hexagonal Mn5Ge3 (space group P63/mcm, hexagonal), (11-22) face by PBEsol → surface energy γ 1.69 J/m²
HfP2Se6 (space group R3, rhombohedral) by r²SCAN+rVV10 → E_form -0.58 eV/atom
YNbO4 (space group I41/amd, tetragonal) by r²SCAN → volumetric mass density 4.67 g/cm^3, energy relative to the most stable decomposition products 121 meV atom⁻¹, cohesive energy (E_coh) 6.99 eV/atom [experimental value: YNbO4 (β-fergusonite, C2/c): density = 5.57 g/cm³ (calculated from cell)]
NiVO2 (space group R-3m, rhombohedral) by HSE06 → maximum local magnetic moment 2.23 μB, saturation magnetic polarisation Js 0.00 T, ferromagnetic stabilization energy relative to the lowest competing magnetic order -97 meV per magnetic atom
MnCo2Ga5 (space group R-3m, rhombohedral), (11-23) face by r²SCAN → E_vac − EF 4.47 eV
Sc2ZnAl3 (space group Fmmm, orthorhombic) by r²SCAN → modulus of elasticity in shear 73 GPa, Young's modulus 173 GPa
Nd2Zr3N3 (space group P42/m, tetragonal), non-spin-polarized by r²SCAN → atomic volume 17.5 Å³/atom
TaFe2 (space group Fd-3m, cubic), (100) face by r²SCAN → E_vac − EF 4.19 eV
Fe3MoO6 (space group R3) by r²SCAN+U → volumetric mass density 5.60 g/cm^3, energy relative to the most stable decomposition products 33 meV atom⁻¹
Li10MnFe6(AsO4)(PO4)7 (space group P1, triclinic) by r²SCAN+U → computed Eg^dir 3.00 eV
TaFe5C (space group P4/mmm, tetragonal) by r²SCAN → K0 199 GPa
ZrRuO4 (space group I41md, tetragonal) by r²SCANh → maximum local magnetic moment 1.14 μB, saturation magnetic polarisation Js 0.00 T, ferromagnetic stabilization energy relative to the lowest competing magnetic order -91 meV per magnetic atom
In33As28S7 (space group R3) by r²SCAN+rVV10 → E_form -0.41 eV/atom
Cs12GaGe4NbS18 (space group Cm, monoclinic) by r²SCAN+rVV10 → energy relative to the most stable decomposition products 22 meV atom⁻¹, cohesive energy (E_coh) 3.76 eV/atom
MnB (space group Cmcm), (111) surface by r²SCAN → E_vac − EF 4.84 eV
LuCo3Cr4O12 (space group Im-3, cubic) by r²SCAN → volumetric mass density 6.53 g/cm^3, energy relative to the most stable decomposition products 91 meV atom⁻¹, cohesive energy (E_coh) 5.45 eV/atom